First-principles data

r²SCAN+SOC predicts that monoclinic Mg2AgInSe4 in No. 8 (remark: doubtful: it includes the strain energy of another functional's geometry) has a formation energy of -0.98 eV/atom.
MACE-MPA-0 (machine-learned potential) predicts that trigonal CaGaPO in No. 156 has a formation energy of -1.67 eV/atom.
HSE06 gives hexagonal Y2Cu2Te in No. 187 a lowest zone-center optical phonon frequency (negative if imaginary) of 62.86 1/cm.
r²SCAN+SOC gives MgCdZn2S4 in Cm (+0.8% biaxial strain in the (001) plane) a volume of 21.8 Å3/atom.
PET-MAD-S 1.6 (machine-learned potential) gives rhombohedral BaPdInGa in No. 160 a formation energy of -0.65 eV/atom.
rVV10 gives CuGaSe2 in Pm (at 0.5 GPa) a lowest zone-center optical phonon frequency (negative if imaginary) of -25.12 1/cm.
DSH predicts that monoclinic InGaSSe2 in No. 9 has a theoretical band gap E_g of 3.16 eV.
HISS predicts that Y2Sb in P4/nmm has a volume of 28.1 Å3/atom.
PBEsol gives tetragonal MgTi2Rh3 in No. 123 (remark: without LO-TO splitting) a highest-frequency Γ mode without LO–TO splitting of 335 1/cm.
HSE12s gives BaLaCu4 in P6/mmm a lowest zone-center optical phonon frequency (negative if imaginary) of 52.68 1/cm.
MACE-MPA-0 (machine-learned potential) predicts that monoclinic Na2TlInBr4 in No. 10 (+1.5% uniaxial strain parallel to [100]) (remark: without LO-TO splitting) has a highest-frequency Γ mode without LO–TO splitting of 140 1/cm.
PET-OMAD-S (machine-learned potential) gives monoclinic Si4Ge3Sn in No. 8 (-2% biaxial strain parallel to (001)) an E(ε) − E(0) of 7.209 meV/atom and an average in-plane stress (tensile positive) of -2.487 GPa.